Simulation summary

1. Hf2Zr2Al3 in P6/mmm, Ti substituting for Zr, 1 in 12: r²SCAN+SOC (remark: doubtful: it includes the strain energy of another functional's geometry) substitutional energy 0.55 eV
2. MgAg2SnS4 in P-42m, #111, Cl_{S} center, 1/16 substitution: mBEEF (remark: doubtful) calculated widest band gap in the vicinity of the Fermi level 0.495 eV
3. Al7P2As3Sb2 in R3m, #160, V_{As}^× center (site 3 of 3), 56 atoms per supercell, pure elements as reference: DFT-r2SCAN defect formation enthalpy ΔHf 4.46 eV
4. Co2PtSi2 in P4/mbm, (100) surface, 13.2 Å film: DFT-PBEsol (remark: doubtful: a missing or small moment may come from starting with too little spin, or none) surface energy per unit area 2.26 J m-2
5. CsReF6 in R-3, (11-20) surface, 8.0 Å film: DFT-HSE06 largest atomic spin magnetic moment 1.122 μ_B
6. BaAg2Zn2(100) slab in I4/mmm, #139, 9.4 Å slab: DFT (LDA) N(E) within ~0.2 eV of EF 0.442 states/eV per atom
7. Ta2Nb5 in R-3m, #166: PET-MAD-S 1.6 (machine-learned potential) formation energy from the elements 0.00 eV per atom
8. pyrite-type MgO2, Sb_{Mg} center, 1/16 substitution: DFT-PBEsol M_tot per cell 1 μ_B, largest atomic spin magnetic moment 0.063 μ_B
9. Sc4CSe3 in Cmmm, neutral C vacancy, 32-atom cell: rev-vdW-DF2 N(E) within ~0.4 eV of EF 0.431 states/eV per atom
10. KBH4 in P42/nmc, (100) surface, 11.6 Å film: DFT-HSE06 E_vac − E_VBM 7.35 eV
11. HfCoSi2(001) slab in Cmcm, #63, 3.9 Å slab: HSEsol electron work function 4.73 eV
12. TaSiTe in P4/nmm, #129, nanosheet, 1 ML: r²SCAN+rVV10 electron work function 4.29 eV
13. In3Te4 in R-3m, Gd substituting for In (site 1 of 2), 1 in 12: rVV10 substitutional energy -2.19 eV
14. TiHf2TaSe8 in P2/m, #10: HSE06+D3(BJ) N(E) within ~0.4 eV of EF 0.265 states/eV per atom
15. alpha-NiMoO4 in C2/m, #12, Se_{Mo} center (site 2 of 2), 1/4 substitution: DFT-r2SCAN M_tot per cell 8 μ_B, largest atomic spin magnetic moment 1.689 μ_B
16. Hf5CuZn4 in P4/mmm, #123: BEEF-vdW N(E) within ~0.4 eV of EF 0.678 states/eV per atom